Computed values

bare Ru(0001) slab, surface Ru atom (bonded to H and 9 Ru, and to B of the adsorbate; 0.1 Å above the adsorbate-free surface's top heavy atom; one of 3 alike) beside reacted B2H6 (split into B2H5 (on Ru) and H (on Ru)), at a coverage of 0.99/nm² by r2SCAN on r2SCAN+rVV10 geometries (remark: other products may be lower) => ground-state Bader charge of Ru 0.04 e, Ru Bader charge (core-hole state, incl. hole charge) -0.25 e
clean RuAl(110) surface, surface Ru atom (bonded to 6 Al and 4 Ru, and to C and Al of the adsorbate; 0.2 Å above the adsorbate-free surface's top heavy atom) beside reacted AlMe2Cl (split into C2H6Al (on Ru) and Cl (on Al and Ru)), at a coverage of 1.00/nm² by r2SCAN on r2SCAN+rVV10 geometries (remark: other products may be lower) => ground-state Bader charge of Ru -1.85 e, Ru Bader charge (core-hole state, incl. hole charge) -1.64 e
Si(100)-(2×1), with one OH and one H on each dimer, and every OH on the same side of the row, Ru atom (in O3Ru; bonded to 3 O, and to Si of the surface) of reacted RuO4 (split into O2Ru (on Si) and 2 × O (on Si)), coverage 0.85 per nm² by r2SCAN on r2SCAN+rVV10 geometries (remark: other products may be lower) => ground-state Bader charge of Ru 0.26 e
Ru adatom on a free-standing h-BN monolayer with a 21.8° 5-7 grain boundary with B-B bonds, adsorbed from above by r2SCAN+rVV10 => Bader charge on the Ru atom -0.16 e, Hirshfeld spin population of Ru, N↑ − N↓ 1.91 μB, net magnetic moment (spin) 2 μB, shortest ruthenium–boron distance 2.00 angstrom
added Ru atom in a-In2O3, q = -1, ensemble mean over amorphous models, lowest-energy site in each by r2SCAN meta-GGA (remark: a learned potential made the glass; charge or spin leaves the guest in some cells) => Bader charge on the Ru atom 0.62 e, net magnetic moment (spin) 1 μB
Ru at an Ta site in a-Ta4N, site-averaged by r2SCAN meta-GGA (remark: a learned potential made the glass) => Bader charge on the Ru atom -0.98 e, Ru Bader volume 19.1 Å^3, μ(Ru) 0.0 μB, dNN of Ru 2.19 angstrom
an extra Ru atom in borosilicate glass with four B to 15 Si, charge +2, mean over cells' lowest sites by r2SCAN meta-GGA (remark: the glass is a bond-switching model) => Bader charge on the Ru atom 1.33 e, net magnetic moment (spin) 3 μB